Computed values

At the HSE06 level, a barium-on-calcium substitution (Ba_Ca) in FeIrCaGe₂ in I4̄m2, no. 119 (1 in 5) shows a density of states within about 0.4 eV of the Fermi energy of 0.319 states/eV per atom, a spin polarization near E_F of 20.60 %, a net spin magnetization integrated over the cell of 16.22 Bohr magnetons and a max. atomic spin moment m_s of 3.259 Bohr magnetons.
According to r2SCAN, a gallium-on-tin substitution (Ga_Sn) (site 1 of 2) in Sn₆AsTe₃S₂ in C2/m, no. 12 (1 in 18) has a density of states within about 0.4 eV of the Fermi energy of 0.321 states/eV per atom.
At the AM05 level, a lithium-on-palladium substitution (Li_Pd) in ZnPd₂Y₃ in P4/mmm, no. 123 (1 in 8) shows a density of states within about 0.4 eV of the Fermi energy of 0.720 states/eV per atom.
At the MS0 level, epsilon-Fe2N-type W₂C shows a density of states within about 0.4 eV of the Fermi energy of 0.535 states/eV per atom.
According to r2SCAN+SOC, Pt₈Rh in I4/mmm, no. 139 has a density of states within about 0.4 eV of the Fermi energy of 1.436 states/eV per atom.
At the PBEsol level, neutral antisite rhodium on the platinum sublattice (Rh_Pt) in PtRhMo₃W₃ in P4̄m2, no. 115 (32-atom cell) shows a density of states within about 0.4 eV of the Fermi energy of 0.940 states/eV per atom.
At the PBEsol level, a neutral copper vacancy (V_Cu) (site 1 of 4) in Cu₉Pd₂Pt in P4/mmm, no. 123 (48-atom cell) shows a density of states within about 0.4 eV of the Fermi energy of 0.460 states/eV per atom.
At the r2SCAN+SOC level, ordered Ta₀.₂₅Nb₁.₇₅C in Cm, no. 8 (middle pair) shows a density of states within about 0.4 eV of the Fermi energy of 0.343 states/eV per atom.
At the PBEsol level, a gallium-on-indium substitution (Ga_In) in InAu₅Mn in P4/mmm, no. 123 (1 in 4) shows a density of states within about 0.4 eV of the Fermi energy of 0.464 states/eV per atom, a spin polarization near E_F of -27.07 %, a net spin magnetization integrated over the cell of 17.46 Bohr magnetons and a max. atomic spin moment m_s of 4.147 Bohr magnetons.
According to PBEsol, a neutral magnesium vacancy (V_Mg) in Cu₂Y₂Mg in P4/mbm, no. 127 (30-atom cell) has a density of states within about 0.4 eV of the Fermi energy of 0.856 states/eV per atom.
According to SCAN+rVV10, Pb substituting for Al (14-fold site) in LuMn4Al8 in C2/m (1 in 16) has a density of states within about 0.4 eV of the Fermi energy of 0.563 states/eV per atom.
At the HSEsol level, Hf₃Se₄Te₂ in P3m1, no. 156 shows a density of states within about 0.4 eV of the Fermi energy of 0.104 states/eV per atom.
At the optB88-vdW level, Ru₆TaHf₅ in Immm, no. 71 shows a density of states within about 0.4 eV of the Fermi energy of 0.506 states/eV per atom.
According to r2SCAN, a cadmium-on-nickel substitution (Cd_Ni) in Cr3Si-type NiV₃ (1 in 8) has a density of states within about 0.4 eV of the Fermi energy of 1.287 states/eV per atom.
At the r2SCAN+SOC level, C15 Al₂La shows a density of states within about 0.4 eV of the Fermi energy of 0.510 states/eV per atom.
At the r2SCAN level, Re substituting for Mn in Mn4Ir7Ge6 in Im-3m (1 in 8) (remark: not the ground state) shows a density of states within about 0.4 eV of the Fermi energy of 0.461 states/eV per atom, a spin polarization near E_F of 8.82 %, a net spin magnetization integrated over the cell of 33.63 Bohr magnetons and a max. atomic spin moment m_s of 4.346 Bohr magnetons.
At the LDA level, V6FeIr in Pm-3 shows a density of states within about 0.4 eV of the Fermi energy of 0.821 states/eV per atom.
According to MGGAC, a neutral antimony vacancy (V_Sb) (site 2 of 2) in ZrY₅Sb₆ in C2/m, no. 12 (36-atom cell) has a density of states within about 0.4 eV of the Fermi energy of 0.314 states/eV per atom.
At the r2SCAN level, a neutral C vacancy (site 1 of 3) in Zr8C4O3 in C2/m (30-atom cell) shows a density of states within about 0.4 eV of the Fermi energy of 0.417 states/eV per atom.
According to r2SCAN+SOC, Ag₂Pt in P2/m, no. 10 has a density of states within about 0.4 eV of the Fermi energy of 0.396 states/eV per atom.
At the PBEsol level, a scandium-on-hafnium substitution (Sc_Hf) in V₂TaHfGe₂ in P4mm, no. 99 (1 in 4) shows a density of states within about 0.4 eV of the Fermi energy of 0.474 states/eV per atom.
At the r2SCAN+SOC level, Ga substituting for Sn in YRh5SnP2 in P4/mmm (1 in 4) shows a density of states within about 0.4 eV of the Fermi energy of 0.435 states/eV per atom.
According to r2SCAN, NiMg in P6₃/mmc, no. 194 has a density of states within about 0.4 eV of the Fermi energy of 0.729 states/eV per atom.
At the PBEsol level, a bismuth-on-zirconium substitution (Bi_Zr) in Zr₂Hf₃CN₄ in I4/mmm, no. 139 (1 in 10) (remark: doubtful) shows a density of states within about 0.4 eV of the Fermi energy of 0.260 states/eV per atom.
According to HSE06, a manganese-on-copper substitution (Mn_Cu) in Al₃CuNi₂ in P4/mmm, no. 123 (1 in 4) has a density of states within about 0.4 eV of the Fermi energy of 0.225 states/eV per atom, a spin polarization near E_F of -5.77 % and a max. atomic spin moment m_s of 3.907 Bohr magnetons.
According to HSE06, a tin-on-arsenic substitution (Sn_As) (site 4 of 4) in AlIn₆P₃As₄ in Cm, no. 8 (1 in 12) has a density of states within about 0.4 eV of the Fermi energy of 0.345 states/eV per atom.
At the r2SCAN+rVV10 level, a nickel-on-aluminum substitution (Ni_Al) in AlMo₂Ti in F4̄3m, no. 216 (1 in 16) shows a density of states within about 0.4 eV of the Fermi energy of 0.776 states/eV per atom.
According to HSE06, an iron-on-platinum substitution (Fe_Pt) (site 1 of 3) in Pt₃Si in C2/m, no. 12 (16.7% Fe) (remark: doubtful: this method may have relaxed the cell to another structure than the given one) has a density of states within about 0.4 eV of the Fermi energy of 0.271 states/eV per atom, a spin polarization near E_F of -0.07 %, a net spin magnetization integrated over the cell of 3.596 Bohr magnetons and a max. atomic spin moment m_s of 3.426 Bohr magnetons.
At the r2SCAN level, a neutral Sn-on-Sb antisite in Au5Sn2Sb2 in C2/m (27-atom cell) shows a density of states within about 0.4 eV of the Fermi energy of 0.361 states/eV per atom.
According to MS0, a potassium-on-barium substitution (K_Ba) in PdSr₃Ba in Pm3̄m, no. 221 (1 in 8) has a density of states within about 0.4 eV of the Fermi energy of 0.815 states/eV per atom.
According to r2SCAN+SOC, a neutral palladium vacancy (Vac_Pd) in PdVS₂ in P6̄m2, no. 187 (36-atom cell) has a density of states within about 0.4 eV of the Fermi energy of 0.625 states/eV per atom.
At the PBEsol level, a neutral native magnesium interstitial (Mgᵢ) in SnYMg₂N in P4/mmm, no. 123 (30-atom cell) shows a density of states within about 0.4 eV of the Fermi energy of 0.234 states/eV per atom.